Calculated properties

With r2SCAN, we obtain for SrZnSi in #109 an E_form of -0.44 eV/atom.